Calculated properties

Calculations on SnSeTe (I2₁2₁2₁) with HSE yield a computed band gap of 1.92 eV.
Calculations on ZnSe (zinc selenide) (P4₂/mnm) ((100) plane strained biaxially by -1.5%) with HSE yield a computed band gap of 2.54 eV. Experiment gives unstrained ZnSe (zincblende, F-43m) a band gap of 2.67 eV.
With LDA, we obtain for In₂NSb (P3m1) a computed band gap of 0.00 eV.
With revM11, we obtain for SnAg₂Se₃ (Cmc2₁) a computed band gap of 4.69 eV. Measurements on SnAg2Se3 (phase not stated) find a band gap of 0.84 eV (77 K, photoelectric measurements).